Calculations on a single Cu atom adsorbed on monolayer 1T-HfSe<sub>2</sub> with rev-vdW-DF2 (remark: the same calculation in r2SCAN+rVV10 missed its lab check on barriers) yield an adatom migration barrier for hopping in the most favourable direction of 0.536 eV. With HSE06, we obtain for a complex of a Zr substitutional on Si and a native O interstitial in α-quartz O<sub>2</sub>Si (N↑ − N↓ equivalent to 1 μB at q = -1 and 0 μB at q = -2, higher-lying local minimum at q = -2) an offset ΔQ of the potential energy curve minima for charge states -1 and -2 of 12.30 amu^½ Å and a maximum displacement of any atom between the q = -1 and q = -2 geometries of 2.15 Å. With HSE06, we obtain for a complex of a Sc substitutional on Zr and the H interstitial in monoclinic O<sub>2</sub>Zr [P2<sub>1</sub>/c] (charge +1, spin 1/2, about C1 symmetry, nucleus: O with 3 Zr at 2.06 to 2.15 Å, 2.74 Å from the atom with the most spin) (remark: a lower, rearranged state exists) a ¹⁷O HFC principal value A<sub>ii</sub> (lowest in magnitude) of 1.38 MHz, an intermediate-magnitude principal value of the ¹⁷O hyperfine tensor of 1.73 MHz, a largest-magnitude principal value of the ¹⁷O hyperfine tensor of -18.2 MHz and a core correction A<sub>1c</sub> to the ¹⁷O Fermi-contact hyperfine coupling of 5.50 MHz. Calculations on the recoil ejection of MoF from the surface of initially bare Mo(110), then modified (added F: 4.8 per nm²) (kick along the outward normal to the group MoF as a whole with ligands that it shared with its neighbours, which has 10 Mo-Mo, 1 Mo-F and 2 F-Mo bonds to the surface and whose Mo lies 1.37 Å below the highest atom, 0.84 nm² cell at 0 K, one trajectory after a recoil of 9.81 eV) with r2SCAN molecular dynamics yield a spin magnetic moment within the atom-centered spheres of the MoF at 14.33 fs into the trajectory of 0.00 μ_B, a spin magnetic moment within the atom-centered spheres of the MoF at 29.41 fs into the trajectory of 2.16 μ_B, a spin magnetic moment within the atom-centered spheres of the MoF at 46.13 fs into the trajectory of 2.94 μ_B, a spin magnetic moment within the atom-centered spheres of the MoF at 63.99 fs into the trajectory of 3.40 μ_B, a spin magnetic moment within the atom-centered spheres of the MoF at 86.7 fs into the trajectory of 3.73 μ_B and a spin magnetic moment within the atom-centered spheres of the MoF at 112.85 fs into the trajectory of 3.61 μ_B. Calculations on W-doped MgZnO<sub>2</sub> (Pmc2₁), 12.5% W_Mg, 2.6×10²¹ cm⁻³ (neutral dopants arranged periodically in an ordered alloy, fixed undoped r2SCAN cell, without spin-orbit interaction) with HSE06 on r2SCAN geometries (remark: not checked against measurements; the host is distorted throughout the cell) yield a centroid of the lowest minority-spin W d-derived conduction-band level above the VBM of 6.18 eV, an E<sub>min</sub>(W d, minority spin, CB) − E<sub>VBM</sub> of 4.96 eV, a top of the lowest minority-spin W d level in the conduction band above the valence band edge of 7.10 eV, a filling of the lowest minority-spin tungsten d level in the conduction band of 0.0 % and a localisation on the W atom of the lowest minority-spin W d band in the conduction band of 54 %. Calculations on a complex of a Mg substitutional on Hf and a Ta substitutional on Hf in polar orthorhombic HfO<sub>2</sub> [Pca2<sub>1</sub>] (lowest-energy structure taken separately for each charge) with HSE06 (remark: the supercell may bias an open shell's anisotropy; not checked against measurements) yield a hydrostatic strain-induced shift in formation energy for charge state q = -2 at ΔV/V = -1.5%, with E<sub>F</sub> at the valence band maximum of 26 meV, a hydrostatic strain-induced shift in formation energy for charge state q = -2 at ΔV/V = +1.5%, with E<sub>F</sub> at the valence band maximum of -33 meV, a formation energy at -2% (001) biaxial strain relative to the unstrained crystal, charge state -2, Fermi level at the valence band maximum of -103 meV, a formation energy at +2% (001) biaxial strain relative to the unstrained crystal, charge state -2, Fermi level at the valence band maximum of -44 meV, a ΔE^f (q = -2, E<sub>F</sub> = E<sub>v</sub>, σ ∥ [100], ε = -1%) of -52 meV and a ΔE^f (q = -2, E<sub>F</sub> = E<sub>v</sub>, σ ∥ [100], ε = +1%) of 39 meV. With optB88-vdW//rev-vdW-DF2, we obtain for the reaction Ir(C2H4)2(acac)* → Ir(CH3C(O)CC(CH3)O)(C2H4)2* + H* on Ir(211) precovered with 1.6 acac per nm² (1.82 nm² cell, acac: acetylacetonate) (remark: the same calculation in rev-vdW-DF2 missed its lab check on clean surfaces' barriers; the layer has a lower arrangement that the search missed; the layer rearranges into a higher form than its reference, and a lower one may exist; the search may have missed a lower arrangement of the layer) an activation barrier relative to the adsorbed reactant of 1.09 eV, an apparent activation barrier, referenced to the gas-phase reactant of -1.51 eV and an E<sub>TS</sub>(covered) − E<sub>TS</sub>(clean), both relative to the gas phase of 0.79 eV. Calculations on the reaction Al(CH3)3* → Al(CH3)2* + CH3* on Al/Co-terminated CoAl(110) precovered with 6.6 CH3 per nm² (0.91 nm² cell) with harmonic transition-state theory on r2SCAN+rVV10//rev-vdW-DF2 (remark: the same calculation in rev-vdW-DF2 missed its lab check on clean surfaces' barriers; the layer rearranges into a higher form than its reference, and a lower one may exist; an adsorbed state may be short-lived; only an estimate, as no saddle converged; the slab's lower magnetic state isn't used; DFT didn't follow the whole path) yield a log10 of the site-normalized backward rate constant in s⁻¹ at unit coverages, 300 °C of -1.5. Calculations on the reaction InCH3(g) + H* → InH(CH3)* (insertion in a surface bond) at a surface Al atom on H-covered (0001) surface of AlN (3/4 ML H, 1.00 nm² supercell) with r2SCAN+rVV10 (remark: not checked against measurements; other bonds change too) yield a ΔE<sub>rxn</sub> from the separated reactants to the product of -2.73 eV. Calculations on I in place of one Si atom 0.5 Å below the Si/Ti-terminated C54-TiSi2(131) surface (axes a < b < c, I relaxes off the site) with rev-vdW-DF2 (remark: metastable, as the impurity lies lower away from the site) yield a signed vertical distance of I above the clean slab's top atoms of 1.53 Å, an off-site displacement of I of 2.27 Å, a shortest d(I–Ti) of 2.92 Å, a shortest d(I–Si) of 2.97 Å, a Bader net atomic charge Q(I) of -0.49 e and a largest host-lattice atomic displacement u<sub>max</sub> of 1.13 Å. Calculations on the Hf–Tl pair (neutral atoms, isolated) (lowest state found, head-on (180° c.m. scattering), c.m. energies) with scalar-relativistic PBE0 (remark: not checked against measurements) yield a minimum internuclear distance at a collision energy of 300 eV of 1.018 Å, a minimum internuclear distance at a collision energy of 1000 eV of 0.776 Å and a minimum internuclear distance at a collision energy of 3000 eV of 0.587 Å. Calculations on initially bare rutile GeO2(110), after replacing 8.4 O per nm² by S (lateral cell area of 1.07 nm²) with r2SCAN+rVV10 (remark: a rebuilt layer, which a real surface needn't reach; sensitive to the slab's thickness) yield a Q<sub>Bader</sub> (mean) of added S bound to 2 Ge of -0.72 e and a r(S-Ge), average bond length for added S atoms bonded to 2 Ge of 2.235 Å. With optB88-vdW//rev-vdW-DF2, we obtain for Al(N(CH3)2)3 adsorbed on Al/Ni-terminated NiAl(110) precovered with 3.0 (EtCp) per nm² (1.64 nm² cell) (remark: the same calculation in rev-vdW-DF2 missed its lab check on clean surfaces; it may split as it lands) an adsorption energy E<sub>ads</sub> (negative = bound) of -1.25 eV. With r2SCAN + T-matrix and Boltzmann transport, we obtain for interstitial Ta in zinc-blende GaAs [F-43m] (charge +2, 3 unpaired electrons, no free-carrier scattering, 1e20 defects/cm³) (remark: this method missed its lab check on dopants that give free carriers; the defect's scattering is probably a little low; leaves out scattering by the defect's spin or reorientation) a lattice thermal conductivity at 300 K with defect scattering from force-constant changes only (defect mass neglected) of 26.4 W/(m K). With r2SCAN, we obtain for an O atom (bonded to 2 In and 1 Ga; 2.35 Å from the defect) at interstitial H (charge +1; as a hydroxyl; nearest metals Ga at 2.4 Å, Zn at 2.5 Å, Ga at 3.2 Å, Ga at 3.3 Å and In at 3.4 Å) in non-crystalline InGaZnO<sub>4</sub> formed by cooling at 270 kelvin per picosecond (remark: not checked against measurements; a learned potential made the glass; without the cell's charged background, about 0.2 eV higher per unit of positive charge; with the core hole its sign may differ) an O 1s binding energy shift in the initial-state approximation, relative to the O mean in the pristine film of 0.02 eV and an initial-state O 1s core-level binding energy shift relative to the same atom in the defect-free structure of 0.12 eV. With r2SCAN+rVV10 + harmonic transition-state theory on rescaled rev-vdW-DF2 geometries and vibrations, we obtain for indiffusion of atomic chlorine at the silicon/titanium-terminated Ti<sub>5</sub>Si<sub>3</sub>(0001) surface (chlorine at 2.1 atoms per nm², moving from its lowest energy minimum at depths up to 2.15 Å to its lowest at depths of 2.15 to 4.3 Å) (remark: not checked against measurements; the slab may have a lower magnetic state; run without spin, though it may be magnetic) a log₁₀ rate constant (s⁻¹) at 200 °C of -21.4, a log₁₀ rate constant (s⁻¹) at 300 °C of -15.5 and a log₁₀ rate constant (s⁻¹) at 400 °C of -11.3.